DFT results

transition-state theory on r²SCAN+rVV10 run on bare TiN(100), MoO2Cl2 adsorbed on a full inhibitor layer of butanethiol (bound by BuSH → C4H9S* + ½ H2; 5.6 per nm²), 1.78 nm² cell, gas at 10 Pa (remark: not checked against measurements; the reference layer relaxed to a lower form; with estimated vibrations) finished: base-10 logarithm of the equilibrium fractional coverage of the intact adsorbate at 400 °C, without reactions = -10.5
transition-state theory on HSE06-D3(BJ)//r²SCAN+rVV10 run on amorphous HfO2 with 6.7 OH per nm², tetrakis(dimethylamido)hafnium adsorbed on a full inhibitor layer of FC6H4NH2 (bound by FC6H4NH2 + OH* → C6H5NF* + H2O; 3.3 per nm²), 1.19 nm² cell, gas at 10 Pa (remark: not checked against measurements; one patch of a glass that a learned potential made; with estimated vibrations) finished: base-10 logarithm of the equilibrium fractional coverage of the intact adsorbate at 250 °C, without reactions = -7.9
transition-state theory on rev-vdW-DF2//r²SCAN+rVV10 run on clean W(110) surface, tris(cyclopentadienyl)lanthanum adsorbed on a full inhibitor layer of butanethiol (bound by BuSH → C4H9S* + ½ H2; 6.1 per nm²), A = 1.48 nm², P = 10 Pa (remark: not checked against measurements; with estimated vibrations) finished: base-10 logarithm of the equilibrium fractional coverage of the intact adsorbate at 250 °C, without reactions = -9.3
transition-state theory on optB88-vdW//r²SCAN+rVV10 run on clean Cu(111) surface, Co(CO)3(NO) adsorbed on a full inhibitor layer of butanethiol (bound by BuSH → C4H9S* + ½ H2; 6.1 per nm²), A = 1.48 nm², P = 10 Pa (remark: not checked against measurements; with estimated vibrations) finished: base-10 logarithm of the equilibrium fractional coverage of the intact adsorbate at 250 °C, without reactions = -9.3
transition-state theory on optB88-vdW//r²SCAN+rVV10 run on methyl-terminated amorphous SiO2 with residual OH (2.8 Si-CH3 and 1.4 OH per nm²), a model of SiOCH, dicobalt hexacarbonyl tert-butylacetylene adsorbed on a full inhibitor layer of (dimethylamino)trimethylsilane (bound by SiMe3(NMe2) + H* → SiC3H9* + C2H7N; 0.7 per nm²), A = 1.45 nm², P = 10 Pa (remark: not checked against measurements; one patch of a glass that a learned potential made; the slab may have a lower form; with estimated vibrations) finished: base-10 logarithm of the equilibrium fractional coverage of the intact adsorbate at 250 °C, without reactions = -5.9
transition-state theory on rev-vdW-DF2//r²SCAN+rVV10 run on bare Ru(10-10), MoCl5 adsorbed on a full inhibitor layer of aniline (bound by aniline → C6H6N* + ½ H2; 3.3 per nm²), 0.92 nm² cell, gas at 10 Pa (remark: not checked against measurements; each molecule is taken to wait as the bound ion; its electronic state is in doubt; r2SCAN+rVV10's magnetism here may be an artefact; the adsorbed precursor is ionized, so this holds only at about one per cell; with estimated vibrations) finished: base-10 logarithm of the equilibrium fractional coverage of the intact adsorbate at 400 °C, without reactions = -1.4